First-principles data

| compound | symmetry | system | functional | remark | result | experiment |
|---|---|---|---|---|---|---|
| Hf3S4Te2 | C2/m | - | HISS | doubtful: the average over energy may be far from the value at the Fermi level itself, and can even change the other way | density of electronic states g(E) within roughly 0.4 eV on either side of the Fermi level 0.049 states/eV per atom | - |
| monoclinic La₄GeAsS₂ | No. 10 | neutral S vacancy (site 2 of 2), 32-atom cell | r2SCAN | - | mean radial displacement of the defect's first coordination shell (positive outward) 0.045 Å; largest displacement magnitude among host-lattice atoms 0.059 Å | - |
| rhombohedral AgCuF₆ | No. 148 | - | PBEsol+U | - | maximum local spin moment 0.959 Bohr magnetons | - |
| monoclinic TiPt₃SSe₇ | No. 8 | Pt-site Rh (site 3 of 3), 1 in 6 | r2SCAN+D3(BJ) | - | lattice constant a 22.59 Å; cell length b 3.659 Å; lattice constant c 6.262 Å; ⟨dNN⟩ (dopant site, 6-fold coordination) 2.487 Å; volumetric strain based on volume per atom -3.175 % | - |
| monoclinic SiGeS₄ | No. 4 | - | HSEsol | - | CBM effective mass 0.91 mₑ | - |
| tetragonal WMnNi₂ (100) | No. 139 | 5.3 Å film | PBEsol | - | net spin moment 0.68 μ_B/atom | - |
| monoclinic Al₂S₃ (aluminum sulfide) | No. 12 | neutral Al-on-S antisite defect (site 3 of 3), 60-atom cell | HSE06 | - | theoretical largest energy gap near the Fermi level 0.930 eV; theoretical energy of the lowest unoccupied state relative to the highest occupied state 0.930 eV; total magnetization of the cell 1 Bohr magnetons; maximum local spin moment 0.162 Bohr magnetons | undoped Al2S3 (P61): band gap 4.1 eV |
| tetragonal Ni₄Cu₃Zn | No. 139 | - | HISS | - | theoretical bandgap 0.00 eV | - |